orthorhombic CsSiB3O7 (Pna21, no. 33) / r²SCAN shifted to the HSE06 gap / energy at which direct absorption first reaches 1 per micrometre 8.04 eV / theoretical absorption onset relative to the band gap 0.72 eV / energy at which direct absorption first reaches 10 per micrometre 8.75 eV / optical absorption coefficient for vertical transitions at a wavelength of 589 nm 0.00 per μm / ideal solar conversion efficiency of a 0.5 micron thick PV cell without phonon-assisted absorption 0.0 %
monoclinic C11H6N2O (P21/c, no. 14) / r²SCAN+rVV10 shifted to the HSE06 gap / energy at which direct absorption first reaches 1 per micrometre 3.79 eV / theoretical absorption onset relative to the band gap 0.01 eV / energy at which direct absorption first reaches 10 per micrometre 3.82 eV / optical absorption coefficient for vertical transitions at a wavelength of 589 nm 0.00 per μm / ideal solar conversion efficiency of a 0.5 micron thick PV cell without phonon-assisted absorption 0.3 %
triclinic barium pyrovanadate (P-1, no. 2) / r²SCAN shifted to the HSE06 gap / energy at which direct absorption first reaches 1 per micrometre 4.50 eV / theoretical absorption onset relative to the band gap 0.04 eV / energy at which direct absorption first reaches 10 per micrometre 4.88 eV / optical absorption coefficient for vertical transitions at a wavelength of 589 nm 0.00 per μm / ideal solar conversion efficiency of a 0.5 micron thick PV cell without phonon-assisted absorption 0.0 %
tetragonal C8H24FeGe4N2S10 (I-4, no. 82) / r²SCAN+rVV10 shifted to the HSE06 gap / energy at which direct absorption first reaches 1 per micrometre 3.20 eV / theoretical absorption onset relative to the band gap 0.16 eV / energy at which direct absorption first reaches 10 per micrometre 3.33 eV / optical absorption coefficient for vertical transitions at a wavelength of 589 nm 0.00 per μm / ideal solar conversion efficiency of a 0.5 micron thick PV cell without phonon-assisted absorption 2.0 %
trigonal PbUCl6 (P-31c, no. 163) / r²SCAN+U shifted to the HSE06 gap / energy at which direct absorption first reaches 1 per micrometre 3.15 eV / theoretical absorption onset relative to the band gap 0.10 eV / energy at which direct absorption first reaches 10 per micrometre 5.16 eV / optical absorption coefficient for vertical transitions at a wavelength of 589 nm 0.00 per μm / ideal solar conversion efficiency of a 0.5 micron thick PV cell without phonon-assisted absorption 1.5 %
rhombohedral NaAg2AcCl6 (R3, no. 146) / r²SCAN+rVV10 shifted to the HSE06 gap / energy at which direct absorption first reaches 1 per micrometre 5.22 eV / theoretical absorption onset relative to the band gap 1.25 eV / energy at which direct absorption first reaches 10 per micrometre 5.62 eV / optical absorption coefficient for vertical transitions at a wavelength of 589 nm 0.00 per μm / ideal solar conversion efficiency of a 0.5 micron thick PV cell without phonon-assisted absorption 0.0 %
monoclinic CrSiF6·4H2O (P21/c, no. 14) / r²SCAN+U+rVV10 shifted to the HSE06 gap / energy at which direct absorption first reaches 1 per micrometre 4.62 eV / theoretical absorption onset relative to the band gap 0.05 eV / energy at which direct absorption first reaches 10 per micrometre 8.76 eV / optical absorption coefficient for vertical transitions at a wavelength of 589 nm 0.00 per μm / ideal solar conversion efficiency of a 0.5 micron thick PV cell without phonon-assisted absorption 0.0 %
monoclinic C5H8O3 (C2/c, no. 15) / r²SCAN+rVV10 shifted to the HSE06 gap / energy at which direct absorption first reaches 1 per micrometre 8.18 eV / theoretical absorption onset relative to the band gap 0.19 eV / energy at which direct absorption first reaches 10 per micrometre 8.31 eV / optical absorption coefficient for vertical transitions at a wavelength of 589 nm 0.00 per μm / ideal solar conversion efficiency of a 0.5 micron thick PV cell without phonon-assisted absorption 0.0 %